Computed values

rMS-RPBEl run on CuTi2Bi3 (P-4m2), neutral Cu-on-Bi antisite (8-fold site), 24-atom cell, from the pure elements (remark: doubtful: it includes the strain energy of another functional's geometry) finished: E_form = 1.47 eV
SevenNet-l3i5 (machine-learned potential) run on Mg3HfNi4 (P4/mmm), neutral Mg vacancy defect (next to 1 Hf, 5 Mg and 8 Ni), 32-atom cell, from the pure elements finished: E_form = 1.83 eV
r²SCAN+D3(BJ)-ATM run on CaMg2Cu4 (I4/mmm), neutral Cu vacancy defect, 28-atom cell, from the pure elements finished: E_form = 0.68 eV
DFT-PBEsol run on Ni3GeSe4 (I-42m), neutral native Se interstitial, 32-atom cell, from the pure elements (remark: doubtful: the cells may differ in a second way, such as a distortion that only some of them made, so their differences needn't come from the stated change) finished: E_form = 0.44 eV
r²SCAN+SOC run on BaCaMgZn (F-43m), neutral C interstitial, 32-atom cell, from the pure elements (remark: doubtful: it includes the strain energy of another functional's geometry) finished: E_form = 1.16 eV
PBEsol+D3(BJ) run on H2HgNCl (Pmma), neutral native N interstitial, 40-atom cell, from the pure elements (remark: doubtful: it includes the strain energy of another functional's geometry) finished: E_form = 1.71 eV
r²SCAN+rVV10 run on Bi5SbSe3Te6, neutral Te vacancy (site 5 of 6) in a sheet, 30-atom cell, from the pure elements (remark: doubtful: it includes the strain energy of another functional's geometry) finished: E_form = 1.88 eV
BEEF-vdW run on MgZr3Ni8 (Cm), neutral Mg-on-Zr antisite (next to 1 Mg, 12 Ni and 3 Zr), 36-atom cell, from the pure elements (remark: doubtful: it includes the strain energy of another functional's geometry) finished: E_form = 0.49 eV
DFT (r2SCAN) run on Sc5Al3 (P4/mmm), neutral Al vacancy (site 2 of 2), 32-atom cell, Sc-rich finished: E_form = 1.41 eV
MACE-MPA-0 (machine-learned potential) run on Ti5InGa2 (I4/mcm), neutral In-on-Ti antisite (14-fold site), 32-atom cell, from the pure elements finished: E_form = 0.49 eV
vdW-DF run on Zr10Ga3Bi3 (P-62m), neutral Bi vacancy, 32-atom cell, from the pure elements (remark: doubtful: it includes the strain energy of another functional's geometry) finished: E_form = 1.82 eV
PET-OMat-S (machine-learned potential) run on CaPdCuGa (R3m), neutral Pd-on-Ca antisite, 32-atom cell, from the pure elements finished: E_form = 1.93 eV
MACE-MPA-0+D3(BJ) (machine-learned potential) run on ordered MoS1.25Se0.75 (P3m1), neutral Mo vacancy defect (site 4 of 4), 36-atom cell, from the pure elements finished: E_form = 4.31 eV
WC run on lanthanum yttrium oxide (LaYO3) (P-6m2), neutral Y-on-La antisite, 45-atom cell, from the pure elements (remark: doubtful: it includes the strain energy of another functional's geometry) finished: E_form = -0.34 eV
hybrid DFT (HSE06) run on KH3O2 (P21/c), neutral O vacancy defect (6-fold site), 24-atom cell, from the pure elements finished: E_form = 3.93 eV
DFT (r2SCAN) run on Ti2MoAu (P4/mmm), neutral Au vacancy defect, 32-atom cell, from the pure elements finished: E_form = 2.32 eV